DFT results

According to HSE06, ordered Sn0.4Ge0.6 (space group Imma) has a computed band gap E_g of 0.00 eV.
According to WC, Al2MoHf3 (space group P-3m1) has a computed band gap E_g of 0.00 eV.
At the HSEsol level, Bi2In2Se5 (space group P-3m1) shows a computed band gap E_g of 0.00 eV.
According to PBEsol, ordered CaLaAgSe0.5S2.5 (space group Cm) has a computed band gap E_g of 0.78 eV.
At the PBEsol level, GeSi2 (space group I-4m2) shows a computed band gap E_g of 0.43 eV.
According to WC, ordered PbS0.2Se0.6Te0.2 (space group I4mm) (-1.5% uniaxial strain along [001]) has a computed band gap E_g of 0.22 eV.
At the LDA level, ZnCuAgGeSe4 (space group I-4) shows a computed band gap E_g of 0.00 eV.
According to LDA, BiSbTe3 (space group Cm) (remark: doubtful: the gap is so narrow that the bands may be crossed or inverted) has a computed band gap E_g of 0.10 eV.